Calculated properties

Tl3BiBr6 in P42/m by r2SCAN -> clamped-ion dielectric permittivity ε(∞) 5.16
Pb4SeBr6 in Imm2 by r2SCAN+rVV10 -> theoretical E_g^dir 2.36 eV [experimental value: optical gap = 1.6 eV (single crystal, 298 K, approximate value, reflectance)]
NaGaOSe in P63/m by the Bethe-Salpeter equation (on r2SCAN's bands) -> E_b^BSE (lowest singlet exciton) 0.581 eV, E(first bright exciton) − E(S_1) 0.000 meV, energy of the first non-dark singlet exciton relative to the lowest singlet 0.000 meV, total oscillator strength per unit volume of the lowest-energy bright exciton 2.96 per nm³, lowest bright exciton oscillator strength for optimally polarised light 8.9 per nm³, singlet–triplet energy gap ΔE_ST 111.1 meV
Sr4ON2 in R-3m by r2SCAN+rVV10 -> density ρ 4.21 g/cm3, E_hull (compound itself excluded from the hull) 77 meV atom⁻¹, energy of cohesion 4.20 eV atom⁻¹, total DOS at the Fermi energy 0.36 per eV per atom